Calculated properties

Within PBEsol, a (010)-oriented surface of Ti₆C₅O in C2/m, monoclinic (13.6 Å thick film) is found to have an electronic DOS in a window of about ±0.2 eV centered on the Fermi energy of 0.392 states/eV per atom.
Within LDA, the (11-20) surface of Zr2CS MAX phase in P63/mmc (8.5 Å film) (remark: doubtful: it includes the strain energy of another functional's geometry) is found to have a γ_surf of 2.65 J m⁻².
Within HSE06, Zr₃MgN₄ in I4/mmm, tetragonal is found to have an electronic DOS in a window of about ±0.2 eV centered on the Fermi energy of 0.186 states/eV per atom.
A neutral missing Ta atom (V_Ta) (11-fold site) in RuTaB in Pmma, orthorhombic (calculated in a cell of 36 atoms) was studied in r2SCAN, where its average outward breathing displacement of the defect's nearest neighbours equals -0.007 Å and its maximum atomic displacement in the host lattice equals 0.054 Å.
A (001)-oriented surface of GaLa₂N₃ in C2/c, monoclinic (11.9 Å thick film) was studied in HSE06, where its conduction band minimum below the vacuum level equals 1.87 eV.
Within r2SCAN, ZrScS₃ in P6̄c2, hexagonal is found to have an electronic DOS in a window of about ±0.4 eV centered on the Fermi energy of 0.258 states/eV per atom, an isotropic shear modulus μ (Hill approximation) of 39.48 GPa, a Young's modulus (Voigt–Reuss–Hill average) of 93.22 GPa, a C11 of 80.72 GPa, a C12 of 27.07 GPa and a C13 of 17.62 GPa.
HfN in P63/mmc was studied in rev-vdW-DF2 (remark: doubtful), where its Fermi-surface average of v_F equals 5.267 10⁵ m/s.
SbH₄Br in P4/nmm, tetragonal was studied in rev-vdW-DF2, where its isotropic shear modulus μ (Hill approximation) equals 9.95 GPa, its Young's modulus (Voigt–Reuss–Hill average) equals 25.51 GPa, its C11 equals 31.99 GPa, its C12 equals 8.50 GPa, its C13 equals 16.02 GPa and its C33 equals 31.20 GPa.
ScAsO₄ (scandium arsenate) in P2₁/c, monoclinic was studied in AM05 (remark: doubtful: it includes the strain energy of another functional's geometry), where its ΔH_f equals -2.10 eV atom⁻¹.
A Sn dopant on a Cr site (Sn_Cr) (site 2 of 2) in Cr₃RhS₆ in R3̄, rhombohedral (1-in-9 replacement) was studied in PBEsol, where its lattice constant a equals 5.848 Å, its unit-cell parameter c equals 16.80 Å, its avg. dopant–NN distance (6 neighbors) equals 2.542 Å and its per-atom volume change ΔV/V_0 equals 4.131 %.
In₆NP₃As₂ in Cm, monoclinic was studied in PBEsol0+SOC, where its calculated max. energy gap near E_F equals 0.981 eV and its calculated energy separation between the highest filled and lowest empty states equals 0.981 eV.
Within PBEsol, a Pt dopant on a Cu site (Pt_Cu) in HgCuAgGeS₄ in I4̄, tetragonal (1-in-4 replacement) is found to have an energy of substitution of 1.51 eV.
An Au dopant on a Ni site (Au_Ni) (site 2 of 3) in BiIn₂Ni₈ in P4/mmm, tetragonal (1-in-32 replacement) was studied in optPBE-vdW, where its electronic DOS in a window of about ±0.4 eV centered on the Fermi energy equals 0.963 states/eV per atom.
Within r2SCAN, Ru substituting for Al in wurtzite AlN in P63mc (1 in 36) is found to have an energy of substitution of 6.97 eV.
Within HSE06, a Te dopant on a Se site (Te_Se) (6-fold site) in ZrSc₆Se₈ in I4/mmm, tetragonal (1-in-16 replacement) is found to have an electronic DOS in a window of about ±0.4 eV centered on the Fermi energy of 0.429 states/eV per atom.
A Be dopant on a Mg site (Be_Mg) (4-fold site) in Mo₃Mg₂O₈ in P6₃mc, hexagonal (1-in-4 replacement) was studied in PBEsol (remark: doubtful: this method may have relaxed the cell to another structure than the given one), where its electronic DOS in a window of about ±0.4 eV centered on the Fermi energy equals 0.073 states/eV per atom.
Ni₃Cu₃Sc₅Mg in Imm2, orthorhombic was studied in HSE06, where its ΔH_f equals -0.35 eV atom⁻¹.
Within BEEF-vdW, Cu₂LiNa₂FrP₂ in C2/m, monoclinic (remark: doubtful) is found to have an electron band mass of 0.32 mₑ.
Within vdW-DF2, a (100)-oriented surface of NiUSb₂ in P4/nmm, tetragonal (8.6 Å thick film) is found to have a work function φ of 4.34 eV.
Within optB88-vdW, a (010)-oriented surface of Sc₃AsTe₂ in C2/c, monoclinic (18.0 Å thick film) (remark: doubtful: it includes the strain energy of another functional's geometry) is found to have a γ_surf of 1.25 J m⁻².
An ultrathin sheet of TiHfS₄ was studied in r2SCAN+D3(BJ)-ATM, where its conduction band minimum below the vacuum level equals 5.69 eV.
Within r2SCAN, a neutral Cr-on-Ti antisite defect (Cr_Ti) (site 1 of 2) in TiCrAgS₄ in P2, monoclinic (28-site supercell, all Δμ = 0 relative to the elemental phases) is found to have a formation enthalpy of 2.13 eV.
Pb substituting for In (site 2 of 2) in Ni6In2SnSb in P2 (1 in 6) was studied in r2SCAN, where its electronic DOS in a window of about ±0.4 eV centered on the Fermi energy equals 0.572 states/eV per atom.
Within optB88-vdW, AlAgAu₄Mg₂ in R3̄m, rhombohedral is found to have an electronic DOS in a window of about ±0.4 eV centered on the Fermi energy of 0.257 states/eV per atom.
Au₂Ca₃BaO₄Cl₂ in Pm, monoclinic was studied in PBEsol, where its ΔH_f equals -2.14 eV atom⁻¹.
A Cd dopant on a Cr site (Cd_Cr) in Cr₃Ge in Pm3̄n, cubic (1-in-24 replacement) was studied in PBEsol, where its lattice constant a equals 4.567 Å, its avg. dopant–NN distance (14 neighbors) equals 2.718 Å and its per-atom volume change ΔV/V_0 equals 2.557 %.
Within LDA, Hg₂MgSSe₂ in Cmc2₁, orthorhombic (remark: doubtful: the gap is so narrow that the bands may be inverted) is found to have an electron band mass of 0.04 mₑ.
Within PBEsol, a neutral missing Al atom (V_Al) in Al₃FeTi₂ in P6₃/mmc, hexagonal (calculated in a cell of 36 atoms) is found to have an electronic DOS in a window of about ±0.4 eV centered on the Fermi energy of 0.971 states/eV per atom, a cell spin magnetic moment of 0.000 μ_B and a maximum site-projected spin moment of 0.000 μ_B.
Within PBEsol, Mo₃V₃Sb₂ in R32, rhombohedral is found to have an electronic DOS in a window of about ±0.2 eV centered on the Fermi energy of 0.646 states/eV per atom, an isotropic shear modulus μ (Hill approximation) of 110.2 GPa, a Young's modulus (Voigt–Reuss–Hill average) of 282.8 GPa, a C11 of 361.3 GPa, a C12 of 144.2 GPa and a C13 of 150.0 GPa.
Within SCAN+rVV10, SiWO₅ in C2/c, monoclinic is found to have a calculated max. energy gap near E_F of 2.867 eV and a calculated energy separation between the highest filled and lowest empty states of 2.867 eV.
A (010)-oriented surface of Li₂PbO₃ (lithium metaplumbate) in C2/c, monoclinic (13.9 Å thick film) was studied in PBEsol, where its ionization potential (IP) equals 5.40 eV.
Within SevenNet-0 (machine-learned potential), In₂Ba₃O₄S₂ in I4/mmm, tetragonal is found to have a ΔH_f of -1.95 eV atom⁻¹.